Relaxed structures from a DFT study of these cases:
- an O vacancy with added H near the interface of Al2SiO5 on GaN(0001)
- an O vacancy near the interface of Al2SiO5 on GaN(0001)

They can include metastable forms and reference structures, such as a clean host or a free molecule. Learned potentials proposed many of the starting structures, and made any amorphous part.

A periodic cell (Al30Ga75H5N75O75Si15, charge +2, net moment 1 μB), relaxed in r2SCAN:
275
Lattice="11.4785 0 0 -0.4415 11.47 0 0.5053 -0.5656 23.5528" pbc="T T T"
N 3.587 0.92 0.037
N 0.987 10.133 0.042
N 0.471 1.662 0.067
N 2.706 3.958 0.083
N 8.076 5.55 0.078
N 10.276 7.846 0.056
N 7.234 8.607 0.051
N 9.377 10.87 0.079
Ga 8.453 0.719 0.499
Ga 5.386 1.493 0.494
Ga 7.571 3.734 0.565
Ga 4.518 4.51 0.578
Ga 1.425 5.29 0.637
Ga 9.875 6.008 0.62
Ga 6.697 6.823 0.632
Ga 3.638 7.523 0.558
Ga 5.848 9.833 0.579
Ga 2.807 10.555 0.61
Ga 2.248 2.191 0.698
Ga 10.691 2.997 0.667
Ga 0.581 8.326 0.658
Ga 8.937 9.079 0.731
Ga -0.335 11.378 0.726
N 8.474 0.679 2.486
N 5.405 1.438 2.482
N 7.603 3.731 2.53
N 5.854 9.872 2.545
N 2.301 2.184 2.627
N 10.695 2.971 2.611
N 4.522 4.486 2.556
N 1.435 5.284 2.592
N 9.833 6.03 2.58
N 6.731 6.8 2.592
N 3.625 7.548 2.551
N 0.568 8.322 2.596
N 2.762 10.609 2.572
N -0.342 11.37 2.647
N 8.954 9.091 2.651
Ga 6.722 0.18 3.179
Ga 3.656 0.917 3.204
Ga 8.915 2.455 3.186
Ga 5.84 3.216 3.176
Ga 2.763 3.989 3.202
Ga 11.15 4.759 3.227
Ga 8.055 5.516 3.192
Ga 4.957 6.274 3.182
Ga 1.891 7.052 3.242
Ga 10.282 7.806 3.241
Ga 7.164 8.582 3.216
Ga 4.087 9.329 3.187
Ga 1.007 10.104 3.243
Ga 9.353 10.891 3.235
Ga 0.536 1.691 3.26
N 5.848 3.21 5.147
N 6.733 0.167 5.151
N 3.651 0.918 5.174
N 0.549 1.683 5.212
N 8.932 2.443 5.152
N 2.762 3.979 5.172
N 11.155 4.746 5.181
N 8.064 5.506 5.156
N 4.964 6.271 5.151
N 1.886 7.048 5.197
N 10.286 7.812 5.195
N 7.172 8.575 5.177
N 4.087 9.333 5.161
N 0.999 10.106 5.198
N 9.372 10.882 5.191
Ga 11.586 -0.105 5.834
Ga 8.487 0.675 5.821
Ga 5.413 1.435 5.804
Ga 2.325 2.195 5.808
Ga 10.694 2.962 5.798
Ga 7.613 3.72 5.781
Ga 4.531 4.492 5.787
Ga 1.446 5.257 5.801
Ga 9.828 6.022 5.794
Ga 6.728 6.777 5.776
Ga 3.663 7.548 5.802
Ga 0.573 8.327 5.836
Ga 8.944 9.084 5.798
Ga 5.846 9.851 5.795
Ga 2.768 10.604 5.818
N 7.621 3.711 7.745
N 6.732 6.764 7.74
N 11.585 -0.115 7.811
N 8.493 0.665 7.795
N 5.413 1.43 7.776
N 2.32 2.188 7.786
N 10.698 2.959 7.761
N 4.535 4.489 7.763
N 1.454 5.26 7.765
N 9.841 6.021 7.753
N 3.674 7.537 7.77
N 0.597 8.337 7.807
N 8.96 9.074 7.757
N 5.848 9.839 7.765
N 2.765 10.596 7.796
Ga 8.067 5.496 8.348
Ga 7.189 8.548 8.349
Ga 6.724 0.143 8.402
Ga 3.651 0.906 8.402
Ga 0.535 1.683 8.386
Ga 8.939 2.458 8.413
Ga 5.862 3.223 8.392
Ga 2.772 3.982 8.381
Ga 11.166 4.741 8.359
Ga 4.983 6.261 8.409
Ga 1.917 7.038 8.393
Ga 10.299 7.808 8.373
Ga 4.088 9.313 8.415
Ga 9.367 10.847 8.428
Ga 1.011 10.123 8.476
N 11.187 4.742 10.326
N 8.092 5.497 10.296
N 10.358 7.799 10.326
N 7.195 8.525 10.281
N 6.699 0.126 10.398
N 3.641 0.901 10.377
N 0.517 1.684 10.356
N 8.955 2.456 10.396
N 5.848 3.224 10.361
N 2.763 3.984 10.366
N 4.994 6.241 10.429
N 1.952 7.032 10.367
N 4.085 9.283 10.389
N 9.329 10.835 10.412
N 1.01 10.159 10.529
Ga 9.849 6.025 10.847
Ga 5.397 1.443 10.934
Ga 2.292 2.184 10.869
Ga 1.454 5.269 10.943
Ga 6.799 6.754 10.921
Ga 5.874 9.769 10.929
Ga 11.499 -0.066 11.033
Ga 8.455 0.685 10.97
Ga 10.711 2.991 10.975
Ga 4.524 4.461 11.003
Ga 0.628 8.31 10.957
Ga 8.95 9.001 11.008
Ga 7.622 3.746 11.098
Ga 3.69 7.519 11.051
Ga 2.848 10.597 11.122
H 8.986 8.657 12.493
O 2.209 2.114 12.749
O 9.815 5.766 12.714
O 5.929 9.271 12.738
O 5.329 1.668 12.821
O 6.868 6.592 12.826
O 1.167 8.201 12.788
O 11.038 0.466 12.857
O 8.186 0.848 12.862
O 11.109 3.222 12.882
O 4.166 4.192 12.926
O 1.255 5.513 12.86
O 3.516 10.556 12.874
O 3.81 7.186 13.07
Al 11.176 4.897 13.449
Al 0.582 1.825 13.505
Al 3.799 2.263 13.598
Al 8.364 6.083 13.736
Al 5.527 7.403 13.735
Al 6.739 1.259 13.806
Al 2.133 6.774 13.794
Al 9.539 0.164 13.868
O 8.103 10.072 14.055
Si 0.63 8.947 14.155
O 10.612 9.404 14.247
Si 6.494 9.783 14.175
O 1.501 10.265 14.371
Si 2.998 10.867 14.359
Si 4.141 4.746 14.454
O 3.476 0.954 14.697
O 6.366 -0.264 14.823
O 8.507 4.706 14.85
O 5.434 5.729 14.818
O 8.75 7.328 14.801
O 6.972 2.467 14.967
O 6.009 8.509 15.027
Al 9.132 8.931 14.995
O 2.885 5.579 15.083
O 1.03 7.607 15.08
O 0.742 1.7 15.174
O 4.023 3.285 15.158
O 11.103 5.249 15.218
O 9.575 0.845 15.413
H 5.97 5.561 15.627
O 3.64 10.308 15.822
Si 9.638 4.796 15.95
Si 6.595 2.5 16.502
Al 11.476 6.734 16.458
O 8.94 9.696 16.485
Al 5.606 -0.343 16.623
Al 1.026 0.797 16.556
O 5.265 1.516 16.748
O 10.013 3.362 16.687
Al 3.534 2.405 16.769
O 0.756 10.543 16.771
O 1.747 3.52 16.888
Al 9.442 1.503 16.969
Al 2.727 5.056 17.029
O 9.688 6.06 17.003
O 6.434 3.977 17.081
O 2.64 0.962 17.309
O 7.701 1.69 17.432
O 1.411 6.205 17.403
O 11.087 8.168 17.372
Al 2.65 10.633 17.379
Al 11.645 3.269 17.56
O 6.68 6.7 17.641
O 6.529 10.244 17.613
O 3.848 6.591 17.664
O 11.265 1.424 17.8
O 3.938 3.866 17.791
Si 8.161 9.86 17.836
Si 0.337 9.449 17.917
Al 8.385 6.73 18.214
O 1.977 9.069 18.168
O 4.202 10.834 18.187
O 9.23 -0.112 18.389
Al 2.375 7.342 18.444
Si 5.31 6.899 18.466
Al 5.522 4.091 18.595
O 8.339 8.486 18.683
O 11.246 4.158 18.983
O 5.012 8.338 19.133
O 11.186 10.28 19.111
Al 10.717 0.253 19.25
Al 5.44 10.09 19.183
Al 7.557 1.71 19.34
O 9.164 2.558 19.292
O 8.76 5.317 19.28
O 5.361 5.607 19.522
O 6.225 2.825 19.568
Si 9.739 4.097 19.593
O 7.013 0.077 19.939
O 2.062 6.95 20.042
O 10.687 0.944 20.912
O 5.325 9.998 21.06
O 10.15 3.787 21.21
O 1.726 -0.381 21.286
O 7.699 1.991 21.281
O 1.425 2.573 21.308
O 2.326 4.731 21.317
O 9.376 7.328 21.274
O 6.339 7.511 21.336
O 8.015 9.855 21.304
O 4.628 2.636 21.373
O 0.222 8.647 21.432
O 2.915 9.026 21.368
Si 6.26 2.941 21.494
O 6.699 4.487 21.469
Al 5.668 5.884 21.502
O 0.258 6.015 21.46
Si 2.425 6.359 21.496
O 4.053 6.691 21.494
Si 6.723 10.789 21.461
Al 9.452 2.149 21.58
Al 0.465 4.234 21.609
Al 4.594 8.446 21.596
Al 7.916 8.145 21.709
Al 0.842 0.996 21.764
Al 3.064 3.208 21.786
Si 10.859 7.316 21.847
Si 1.507 9.588 21.818
H 4.037 0.347 22.569
H 8.538 4.999 22.61
H 9.896 10.223 22.613
N 7.17 -0.346 23.238
N 6.328 2.686 23.396
N 2.315 6.519 23.374
N 9.466 1.936 23.451
N 11.689 4.165 23.527
N 5.477 5.714 23.526
N 4.624 8.736 23.524

A periodic cell (Al30Ga75H5N75O75Si15, charge +2, net moment 1 μB), relaxed in r2SCAN:
275
Lattice="11.4785 0 0 -0.4415 11.47 0 0.5053 -0.5656 23.5528" pbc="T T T"
N 3.585 0.921 0.032
N 0.986 10.133 0.039
N 0.472 1.663 0.07
N 2.703 3.959 0.08
N 8.075 5.549 0.079
N 10.275 7.844 0.055
N 7.233 8.609 0.053
N 9.377 10.869 0.081
Ga 8.451 0.714 0.506
Ga 5.384 1.494 0.489
Ga 3.638 7.524 0.547
Ga 7.567 3.735 0.563
Ga 4.517 4.508 0.567
Ga 1.419 5.289 0.627
Ga 9.875 6.004 0.611
Ga 6.696 6.824 0.628
Ga 5.845 9.834 0.574
Ga 2.807 10.553 0.598
Ga 2.248 2.193 0.693
Ga 10.693 3.001 0.666
Ga 0.579 8.326 0.651
Ga 8.937 9.077 0.728
Ga -0.335 11.377 0.722
N 8.469 0.679 2.49
N 5.398 1.44 2.478
N 7.597 3.735 2.53
N 4.514 4.489 2.549
N 3.618 7.549 2.544
N 5.847 9.874 2.542
N 2.293 2.187 2.622
N 10.691 2.974 2.611
N 1.427 5.286 2.586
N 9.827 6.031 2.575
N 6.725 6.802 2.59
N 0.562 8.323 2.59
N 8.948 9.091 2.649
N 2.754 10.61 2.563
N -0.347 11.372 2.643
Ga 6.714 0.183 3.172
Ga 3.646 0.918 3.192
Ga 8.909 2.459 3.178
Ga 5.832 3.221 3.165
Ga 2.754 3.992 3.192
Ga 11.143 4.761 3.222
Ga 8.049 5.519 3.186
Ga 4.949 6.276 3.17
Ga 1.882 7.053 3.232
Ga 10.277 7.806 3.233
Ga 7.158 8.584 3.209
Ga 4.078 9.331 3.175
Ga 1 10.105 3.236
Ga 9.35 10.891 3.228
Ga 0.529 1.692 3.255
N 6.723 0.176 5.143
N 8.923 2.452 5.144
N 5.836 3.22 5.135
N 4.951 6.275 5.143
N 3.634 0.92 5.161
N 0.534 1.685 5.21
N 2.746 3.981 5.165
N 11.143 4.75 5.179
N 8.054 5.511 5.157
N 1.871 7.052 5.191
N 10.276 7.816 5.191
N 7.162 8.579 5.175
N 4.072 9.338 5.151
N 0.985 10.108 5.194
N 9.364 10.883 5.183
Ga 11.573 -0.103 5.832
Ga 8.485 0.682 5.803
Ga 5.393 1.445 5.778
Ga 2.31 2.197 5.8
Ga 10.682 2.967 5.795
Ga 7.601 3.723 5.77
Ga 4.514 4.495 5.771
Ga 1.432 5.262 5.795
Ga 9.82 6.029 5.788
Ga 6.714 6.78 5.765
Ga 3.647 7.553 5.787
Ga 0.56 8.33 5.834
Ga 8.937 9.09 5.789
Ga 5.831 9.86 5.775
Ga 2.753 10.608 5.807
N 5.382 1.449 7.74
N 7.604 3.715 7.741
N 4.508 4.492 7.748
N 6.711 6.766 7.742
N 5.828 9.858 7.743
N 11.566 -0.114 7.813
N 8.498 0.679 7.77
N 2.298 2.186 7.779
N 10.683 2.968 7.762
N 1.435 5.265 7.761
N 9.831 6.033 7.751
N 3.654 7.542 7.755
N 0.579 8.341 7.809
N 8.948 9.083 7.754
N 2.744 10.6 7.785
Ga 6.717 0.186 8.34
Ga 8.063 5.498 8.322
Ga 7.17 8.57 8.304
Ga 3.634 0.908 8.392
Ga 0.514 1.683 8.384
Ga 8.926 2.463 8.411
Ga 5.836 3.229 8.371
Ga 2.747 3.98 8.369
Ga 11.149 4.748 8.363
Ga 4.946 6.259 8.383
Ga 1.899 7.043 8.391
Ga 10.283 7.819 8.384
Ga 4.067 9.32 8.392
Ga 9.348 10.855 8.436
Ga 0.993 10.127 8.48
N 7.16 8.552 10.248
N 6.7 0.204 10.286
N 5.816 3.234 10.341
N 2.727 3.974 10.349
N 11.16 4.751 10.334
N 8.082 5.515 10.289
N 10.333 7.816 10.346
N 3.623 0.895 10.369
N 0.484 1.68 10.354
N 8.93 2.476 10.404
N 4.959 6.229 10.43
N 1.941 7.034 10.362
N 4.072 9.288 10.363
N 9.298 10.838 10.435
N 0.988 10.159 10.531
Ga 6.759 6.784 10.748
Ga 5.855 9.859 10.809
Ga 5.382 1.443 10.915
Ga 2.265 2.171 10.862
Ga 1.435 5.27 10.938
Ga 9.839 6.041 10.87
Ga 8.421 0.696 10.992
Ga 10.693 2.994 10.984
Ga 7.584 3.753 11.049
Ga 4.472 4.436 11.007
Ga 0.617 8.31 10.968
Ga 8.909 9.009 11.029
Ga 11.477 -0.069 11.053
Ga 3.674 7.537 11.063
Ga 2.83 10.589 11.125
H 8.816 8.566 12.494
O 6.125 10.022 12.566
O 2.186 2.075 12.731
O 5.32 1.638 12.8
H 6.519 5.478 12.777
O 9.831 5.792 12.752
O 6.825 6.416 12.842
O 1.18 8.153 12.781
O 11.042 0.448 12.887
O 8.21 0.946 12.882
O 11.092 3.204 12.891
O 4.118 4.114 12.912
O 1.251 5.473 12.851
O 3.457 10.418 12.87
O 3.789 7.177 13.061
Al 0.584 1.811 13.522
Al 11.185 4.869 13.474
Al 3.776 2.216 13.587
Al 6.72 1.266 13.813
Al 2.14 6.708 13.803
Al 9.53 0.239 13.902
Al 8.45 6.066 13.851
Al 5.378 7.146 13.981
Si 6.533 9.913 14.069
O 8.165 10.133 14.114
Si 0.647 8.877 14.156
O 10.609 9.237 14.217
O 1.481 10.207 14.417
Si 2.991 10.788 14.358
Si 4.157 4.679 14.467
O 3.483 0.874 14.642
O 5.946 8.576 14.72
O 5.407 5.609 14.773
O 8.542 7.391 14.845
O 6.424 -0.219 14.904
O 8.622 4.66 14.871
O 6.96 2.495 14.959
Al 9.128 8.945 15.031
O 3.978 3.209 15.148
O 2.869 5.515 15.085
O 1.078 7.554 15.084
O 0.794 1.726 15.187
O 11.156 5.238 15.242
O 9.641 0.9 15.452
O 3.667 10.275 15.826
Si 9.714 4.772 16.009
Si 6.635 2.506 16.509
Al 11.539 6.725 16.478
O 9.018 9.717 16.526
Al 5.644 -0.326 16.628
Al 1.068 0.821 16.572
O 5.291 1.533 16.762
Al 3.581 2.418 16.8
O 10.083 3.366 16.772
O 0.785 10.568 16.801
Al 9.479 1.5 17.034
O 1.788 3.517 16.973
Al 2.778 5.064 17.028
O 9.732 6.078 17.006
O 6.572 3.946 17.164
O 2.69 0.965 17.306
O 7.719 1.635 17.424
O 1.453 6.196 17.434
O 11.14 8.171 17.357
Al 2.685 10.633 17.375
O 6.567 10.211 17.628
Al 11.704 3.261 17.664
O 3.878 6.609 17.676
O 6.719 6.758 17.705
O 4.015 3.893 17.767
O 11.321 1.419 17.852
Si 0.371 9.452 17.924
Si 8.206 9.864 17.863
Al 8.419 6.746 18.236
O 2.011 9.074 18.175
O 4.239 10.837 18.183
O 9.263 -0.101 18.419
Si 5.333 6.907 18.49
Al 2.41 7.349 18.463
Al 5.587 4.101 18.597
O 8.409 8.499 18.713
O 11.286 4.145 19.088
O 11.203 10.251 19.131
O 4.999 8.338 19.179
Al 5.463 10.086 19.188
Al 10.758 0.234 19.276
Al 7.57 1.699 19.333
O 9.171 2.562 19.267
O 8.795 5.323 19.285
O 5.381 5.606 19.537
O 6.237 2.814 19.599
Si 9.741 4.088 19.621
O 7.026 0.071 19.936
O 2.059 6.961 20.058
O 10.693 0.939 20.93
O 5.333 10.009 21.069
O 10.118 3.77 21.24
O 1.725 -0.381 21.287
O 7.712 1.972 21.286
O 1.428 2.57 21.301
O 2.324 4.733 21.311
O 9.371 7.332 21.277
O 6.346 7.511 21.339
O 8.023 9.863 21.315
O 4.628 2.639 21.38
O 0.225 8.642 21.435
O 2.921 9.034 21.369
Si 6.266 2.935 21.478
O 6.713 4.482 21.476
Al 5.68 5.879 21.496
O 0.234 6.005 21.451
Si 2.438 6.358 21.498
O 4.062 6.688 21.495
Si 6.73 10.798 21.465
Al 9.453 2.129 21.609
Al 0.456 4.23 21.577
Al 4.602 8.446 21.574
Al 7.918 8.152 21.711
Al 0.85 0.998 21.771
Al 3.063 3.211 21.781
Si 10.857 7.312 21.843
Si 1.509 9.586 21.814
H 4.037 0.351 22.564
H 8.534 4.994 22.611
H 9.891 10.225 22.615
N 7.172 -0.345 23.244
N 6.33 2.682 23.393
N 2.314 6.519 23.368
N 9.465 1.929 23.472
N 11.688 4.162 23.514
N 5.479 5.713 23.524
N 4.625 8.735 23.516

A periodic cell (Al30Ga75H5N75O75Si15, charge +1), relaxed in r2SCAN:
275
Lattice="11.4785 0 0 -0.4415 11.47 0 0.5053 -0.5656 23.5528" pbc="T T T"
N 3.589 0.925 0.038
N 7.238 8.605 0.048
N 0.995 10.136 0.043
N 0.472 1.661 0.067
N 2.702 3.96 0.09
N 8.078 5.551 0.075
N 10.281 7.843 0.064
N 9.382 10.871 0.084
Ga 8.459 0.721 0.513
Ga 5.387 1.494 0.505
Ga 7.577 3.737 0.567
Ga 4.513 4.517 0.591
Ga 1.424 5.293 0.646
Ga 9.875 6.008 0.63
Ga 6.699 6.825 0.637
Ga 3.641 7.531 0.56
Ga 5.852 9.832 0.581
Ga 2.814 10.559 0.612
Ga 2.247 2.193 0.707
Ga 10.693 2.998 0.673
Ga 0.585 8.33 0.664
Ga 8.938 9.08 0.734
Ga -0.33 11.378 0.733
N 8.472 0.692 2.49
N 5.402 1.45 2.483
N 7.602 3.743 2.525
N 3.622 7.561 2.546
N 5.851 9.885 2.541
N 2.296 2.195 2.63
N 10.692 2.98 2.61
N 4.517 4.499 2.558
N 1.431 5.294 2.593
N 9.829 6.04 2.582
N 6.727 6.811 2.59
N 0.565 8.334 2.596
N 8.95 9.102 2.649
N 2.76 10.622 2.568
N -0.343 11.381 2.648
Ga 6.718 0.193 3.189
Ga 3.652 0.929 3.214
Ga 8.912 2.47 3.195
Ga 5.838 3.231 3.182
Ga 2.759 4 3.214
Ga 11.146 4.768 3.235
Ga 8.049 5.528 3.201
Ga 4.953 6.287 3.191
Ga 1.887 7.063 3.246
Ga 10.277 7.818 3.246
Ga 7.16 8.595 3.222
Ga 4.084 9.343 3.192
Ga 9.351 10.902 3.242
Ga 0.531 1.703 3.272
Ga 1.006 10.117 3.251
N 8.925 2.47 5.149
N 5.843 3.235 5.138
N 4.954 6.29 5.148
N 6.724 0.193 5.153
N 3.642 0.94 5.174
N 0.539 1.703 5.217
N 2.755 3.995 5.173
N 11.148 4.762 5.18
N 8.053 5.527 5.155
N 1.875 7.066 5.19
N 10.273 7.833 5.192
N 7.16 8.598 5.173
N 4.078 9.356 5.155
N 0.993 10.128 5.197
N 9.364 10.902 5.188
Ga 11.576 -0.085 5.844
Ga 8.485 0.704 5.826
Ga 5.402 1.47 5.813
Ga 2.315 2.215 5.824
Ga 10.682 2.982 5.817
Ga 7.603 3.743 5.798
Ga 4.526 4.509 5.801
Ga 1.438 5.275 5.809
Ga 9.819 6.041 5.799
Ga 6.717 6.801 5.788
Ga 3.652 7.571 5.805
Ga 0.562 8.346 5.837
Ga 8.93 9.107 5.806
Ga 5.835 9.876 5.804
Ga 2.762 10.626 5.83
N 7.608 3.745 7.746
N 9.834 6.045 7.742
N 6.713 6.801 7.737
N 11.568 -0.09 7.812
N 8.495 0.71 7.781
N 5.394 1.486 7.769
N 2.304 2.21 7.794
N 10.682 2.984 7.773
N 4.526 4.508 7.759
N 1.444 5.28 7.759
N 3.653 7.57 7.751
N 0.578 8.365 7.791
N 8.936 9.106 7.76
N 5.83 9.881 7.762
N 2.754 10.627 7.799
Ga 6.718 0.208 8.373
Ga 3.646 0.938 8.419
Ga 0.517 1.706 8.401
Ga 2.767 4.008 8.395
Ga 11.156 4.767 8.37
Ga 8.054 5.529 8.366
Ga 4.953 6.288 8.409
Ga 1.9 7.065 8.394
Ga 10.28 7.833 8.367
Ga 7.162 8.584 8.362
Ga 4.072 9.334 8.43
Ga 9.345 10.881 8.437
Ga 8.914 2.503 8.459
Ga 5.865 3.269 8.453
Ga 0.995 10.145 8.475
N 6.702 0.232 10.316
N 11.175 4.765 10.334
N 8.08 5.564 10.277
N 1.916 7.063 10.334
N 10.327 7.834 10.307
N 7.148 8.586 10.305
N 3.636 0.933 10.396
N 0.497 1.699 10.372
N 8.924 2.511 10.426
N 5.867 3.284 10.414
N 2.751 4.006 10.366
N 4.942 6.268 10.373
N 4.07 9.308 10.391
N 9.304 10.868 10.423
N 0.987 10.178 10.505
Ga 9.832 6.059 10.836
Ga 5.402 1.504 10.94
Ga 2.276 2.215 10.88
Ga 1.451 5.305 10.938
Ga 6.725 6.786 10.876
Ga 0.598 8.327 10.944
Ga 5.846 9.884 10.871
Ga 11.486 -0.061 11.033
Ga 8.436 0.741 10.981
Ga 10.682 3.011 10.976
Ga 4.516 4.505 11.036
Ga 8.919 9.024 10.997
Ga 3.657 7.529 11.123
Ga 2.821 10.611 11.107
Ga 7.635 3.851 11.352
H 9.024 8.666 12.482
O 5.981 10.253 12.64
O 9.867 5.792 12.737
O 6.818 6.531 12.708
O 2.171 2.108 12.757
O 1.002 8.159 12.767
O 11.075 0.361 12.917
O 8.266 0.911 12.917
O 5.326 1.647 12.873
O 11.066 3.172 12.906
O 4.158 4.126 12.917
O 1.251 5.438 12.858
O 3.616 7.104 12.923
O 3.314 10.491 12.889
Al 11.191 4.856 13.432
Al 8.22 5.55 13.394
Al 0.565 1.788 13.523
Al 3.766 2.256 13.603
Al 6.755 1.222 13.783
Al 2.176 6.671 13.775
Al 9.552 0.089 13.893
Si 6.484 9.949 14.087
O 8.135 10 14.055
Si 0.568 8.796 14.185
Si 4.275 4.75 14.436
Al 6.341 7.026 14.357
Si 2.855 10.816 14.374
O 10.509 8.922 14.454
O 1.354 10.172 14.464
O 3.359 0.917 14.684
O 8.141 7.009 14.652
H 7.792 3.344 14.844
O 8.588 4.419 14.816
O 5.939 8.642 14.805
O 5.572 5.556 14.857
Al 8.889 8.58 14.889
O 6.48 -0.17 14.977
O 7.115 2.493 15.015
O 4.072 3.244 15.134
O 2.962 5.518 15.093
O 1.128 7.5 15.087
O 0.682 1.685 15.209
O 11.101 5.216 15.215
O 9.585 0.708 15.471
O 3.611 10.309 15.819
Si 9.681 4.725 15.966
Al 0.081 6.708 16.434
O 8.698 9.231 16.439
Al 5.616 -0.378 16.622
Al 1.053 0.769 16.565
Si 6.638 2.441 16.605
O 5.299 1.499 16.706
Al 3.533 2.412 16.721
O 10.044 3.314 16.728
O 1.795 3.481 16.885
Al 2.798 5.047 16.948
O 9.623 6.072 16.903
O 0.765 10.53 16.86
Al 9.482 1.334 17.035
O 6.592 3.904 17.182
O 2.671 0.953 17.306
O 1.451 6.139 17.407
O 11.15 8.098 17.418
Al 2.666 10.618 17.393
O 7.729 1.572 17.476
Al 11.692 3.214 17.563
O 4.005 3.864 17.738
O 3.874 6.59 17.669
O 6.697 6.749 17.658
O 6.531 10.174 17.656
O 11.293 1.366 17.84
Si 8.143 9.705 17.822
Si 0.386 9.387 17.968
O 9.347 -0.277 18.245
Al 8.396 6.711 18.221
O 2.029 9.03 18.179
O 4.227 10.831 18.193
Al 2.395 7.292 18.446
Si 5.32 6.898 18.476
Al 5.55 4.088 18.595
O 8.367 8.436 18.813
O 11.278 4.109 18.981
O 8.808 5.283 19.247
O 5.003 8.323 19.178
Al 5.457 10.069 19.193
O 11.224 10.177 19.185
Al 10.746 0.143 19.263
O 9.166 2.518 19.311
Al 7.544 1.718 19.391
O 5.386 5.6 19.522
O 6.194 2.799 19.589
Si 9.769 4.056 19.581
O 7.096 0.059 19.945
O 2.058 6.944 20.051
O 10.679 0.899 20.903
O 5.348 10.009 21.06
O 10.164 3.764 21.203
O 1.727 -0.385 21.288
O 7.693 2 21.3
O 1.42 2.565 21.313
O 2.333 4.721 21.319
O 9.384 7.296 21.289
O 6.346 7.507 21.34
O 8.046 9.846 21.332
O 4.621 2.612 21.4
O 0.235 8.631 21.449
O 2.926 9.039 21.359
Si 6.247 2.936 21.529
O 6.688 4.479 21.469
Al 5.669 5.883 21.513
O 0.263 6.002 21.466
Si 2.427 6.35 21.501
O 4.055 6.688 21.488
Si 6.754 10.781 21.475
Al 9.456 2.131 21.575
Al 0.47 4.224 21.618
Al 4.602 8.446 21.578
Al 7.929 8.131 21.704
Al 0.837 0.986 21.767
Al 3.059 3.198 21.799
Si 1.515 9.584 21.821
Si 10.868 7.302 21.86
H 4.041 0.357 22.57
H 8.545 5.005 22.607
H 9.895 10.226 22.618
N 7.179 -0.341 23.242
N 9.471 1.933 23.447
N 6.326 2.69 23.408
N 2.318 6.52 23.372
N 11.689 4.164 23.53
N 5.478 5.717 23.526
N 4.629 8.741 23.513
